Calculated properties

Calculations on interfacial Mg at coincident Ru(0001)/TaN(0001) (WC type, N-terminated) (areal solute density 1/1.01 nm⁻², commensurate 16:13 surface cells, θ = 13.9°, ε(TaN) = 2.2%, 2.2%) with DFT-r2SCAN (remark: not checked against measurements; an idealized interface, with no sites tried inside the TaN) yield a segregation energy at the most stable site, relative to a substitutional site in bulk Ru (negative = favorable segregation) of -2.26 eV.